Simulation summary

Task: estimate the r²SCAN result for Ta₄BS₅ (C2/m).
Answer: Ta 5d contribution to N(EF) in states per eV per Ta atom 0.36, B 2p contribution to N(EF) in states per eV per B atom 0.026 and S 3p contribution to N(EF) in states per eV per S atom 0.075

Q: What does r2SCAN+rVV10 give for BaAg₂Cl₈ (I422)?
A: The effective mass of holes in the a–b plane is 4.4 m0 and the c-axis hole mass mh,c is 3.0 m0.